First-principles data

crystal; system; theory; remark; result
hydroxylated monoclinic HfO2(-111), with 2.3 terminal OH and 2.3 bridging OH per nm²; "surface Hf atom (bonded to 6 O, and to N of the adsorbate; 1.5 Å below the adsorbate-free surface's top heavy atom; one of 2 alike) beside the adsorbed product of the step O-Hf(NEtMe)3* + O → O-Hf(NEtMe)2(NMeCHMe)* + OH (earlier: Hf(NEtMe)4 binds at O-H and loses NEtMe as HNEtMe), coverage 0.76 per nm²"; PBEsol ΔSCF on r2SCAN+rVV10 geometries; "its lab check passed, but had no case like this; the product may have lower forms; less sure, as electrons probably drifted into a level that the hole pulls down; less sure for a transition metal in a compound"; core-level Hf 4f7/2 binding-energy shift (relative to the substrate's own line) 0.11 eV
surface-hydroxylated m-ZrO2(-111) (4.5 OH_br/nm²); "Hf atom (in C16H41HfN4; bonded to 4 N, and to O of the surface) of reacted Hf(NEt2)4 (turned into C16H41HfN4 (with H from the slab, on O)), coverage 0.56 × 10¹⁴ cm⁻²"; PBEsol ΔSCF on r2SCAN+rVV10 geometries; "not checked against measurements; other products may be lower; less sure for a transition metal in a compound"; core-level Hf 4f7/2 binding-energy shift (relative to Hf bonded to 4 N in gaseous Hf(NEt2)4) -0.05 eV
Ge(100)-(2×1) with two Cl atoms per dimer, one at each end; "Hf atom (in C8H24HfN4; bonded to 4 N, and to Cl of the surface) of reacted Hf(NMe2)4 (turned into C8H24ClHfN4 (with Cl from the slab, on Ge)), coverage 0.78 × 10¹⁴ cm⁻²"; HSE06 ΔSCF on r2SCAN+rVV10 geometries; "not checked against measurements; other products may be lower; less sure for a transition metal in a compound"; core-level Hf 4f7/2 binding-energy shift (relative to Hf bonded to 4 N in gaseous Hf(NMe2)4) 0.45 eV
bare Ru(0001); Hf atom (bonded to 4 O, and to Ru of the surface) of intact adsorbed Hf(OEt)4, coverage 0.63 per nm²; PBEsol ΔSCF on r2SCAN+rVV10 geometries; "not checked against measurements; less sure for a transition metal in a compound"; core-level Hf 4f7/2 binding-energy shift (relative to Hf bonded to 4 O in gaseous Hf(OEt)4, after adding the adsorbate-free surface's work function) -0.84 eV
amorphous SiO2 with 4.1 F per nm²; Hf atom (bonded to 3 N and 5 C, and to O of the surface) of intact adsorbed HfCp(NMe2)3, coverage 0.69 per nm²; PBEsol ΔSCF on r2SCAN+rVV10 geometries; "not checked against measurements; one small patch, and a learned potential made the glass; the surface is metastable, as it has a lower form; less sure for a transition metal in a compound"; core-level Hf 4f7/2 binding-energy shift (relative to Hf bonded to 3 N and 5 C in gaseous HfCp(NMe2)3) 1.15 eV